First-principles data

When trigonal Rh2SbTe6 in P-3m1 is calculated with r2SCAN+rVV10, the ρ_calc is 7.65 g cm⁻³, the energy above the convex hull of competing phases is 76 meV per atom, the E_coh per atom is 3.56 eV/atom and the N(EF) is 0.57 per eV per atom.

We ran r2SCAN+rVV10 on NiGaTe2 in P3m1 and found that its ρ_calc is 6.56 g cm⁻³, its energy above the convex hull of competing phases is 27 meV per atom, its E_coh per atom is 3.54 eV/atom and its N(EF) is 0.27 per eV per atom.

We ran r2SCAN on tetragonal Mo4Si in P-4m2 and found that its ρ_calc is 9.21 g cm⁻³, its energy above the convex hull of competing phases is 34 meV per atom, its E_coh per atom is 5.67 eV/atom and its N(EF) is 0.46 per eV per atom.

We ran r2SCAN on SrMo2SnAs6 in P-1 (no spin) and found that its ρ_calc is 6.50 g cm⁻³, its E_coh per atom is 3.74 eV/atom and its N(EF) is 0.249 per eV per atom.